According to DFT-HSE06, UOCl (R3̄m) has a calculated band gap of 0.34 eV.
At the DFT-r2SCAN level, CaGa3 (P63/mmc) shows a calculated band gap of 0.00 eV.
According to DFT-r2SCAN, Rh₃Si (Pnma) has a calculated band gap of 0.00 eV.
According to r²SCAN+rVV10, YbBi₂O₄ (P2₁/m) has a calculated band gap of 0.00 eV.
At the DFT-r2SCAN level, Sr₆Ag₅Zn (Cmmm) shows a calculated band gap of 0.00 eV.
At the DFT-HSE06 level, C₁₂H₁₆OSi (P2₁) shows a calculated band gap of 3.93 eV.
According to DFT-HSE06, FrTl₄F₅ (C2/m) has a calculated band gap of 4.03 eV.
At the r²SCAN+rVV10 level, Eu₂SeAt₂ (R3̄m) shows a calculated band gap of 0.14 eV.
At the r²SCAN+U level, NiSn₂F₆ (C2/c) shows a calculated band gap of 3.57 eV.
According to DFT-HSE06, Cu2O(SO4) (Pnnm) has a calculated band gap of 2.86 eV.
At the DFT-HSE06 level, Tl₂CdBr₃F (Immm) shows a calculated band gap of 3.27 eV.
According to DFT-HSE06, Sr6Co(CN2)2N3 (P21212) has a calculated band gap of 2.33 eV.
At the r²SCAN+U level, Cs3CuZn2F9 (C2/m) shows a calculated band gap of 2.74 eV.
At the DFT-r2SCAN level, SrLaRu₂Si₂ (P4mm) shows a calculated band gap of 0.00 eV.
According to r²SCAN+rVV10, Ba5Pb2I2 (Cmce) has a calculated band gap of 0.14 eV.
At the DFT-HSE06 level, Rb₂NiPt₂Se₄ (Fmmm) shows a calculated band gap of 1.55 eV.
At the DFT-r2SCAN level, TbPtSi (Pnma) (remark: 4f levels left out) shows a calculated band gap of 0.00 eV.
At the DFT-HSE06 level, AgV₄Te₈ (F4̄3m) shows a calculated band gap of 0.00 eV.
According to DFT-HSE06, Fe₅Ga₂Si (I4/mmm) has a calculated band gap of 0.00 eV.
At the DFT-r2SCAN level, Mo₆FeNi₃N₂ (P2₁) shows a calculated band gap of 0.00 eV.
According to DFT-HSE06, NaV₃O₆(SO₄)₂ (R32) has a calculated band gap of 3.47 eV.
At the DFT-HSE06 level, CuInHfTe3 (Cmcm) shows a calculated band gap of 0.43 eV.
According to DFT-HSE06, C₂₆H₁₀N₄S₄ (P1̄) has a calculated band gap of 0.93 eV.
According to DFT-HSE06, C₃₂H₃₆AsClNO₄Rh (P1) has a calculated band gap of 4.05 eV.